crystal; space group; case; functional; remark; result
AlGeTe₂; R3̄m; on the lattice of InGeTe2; r2SCAN meta-GGA; without LO-TO splitting; highest phonon wavenumber at q = 0 (without LO–TO splitting) 204 cm-1
Pd2AuIn4; C2/m; +3% shear strain between [010] and [001]; HSE06 hybrid DFT; -; "density of states N(E) averaged over approximately EF ± 0.2 eV 0.345 states/eV per atom; elastic strain energy 2.414 meV/atom; shear stress τ 1.091 GPa"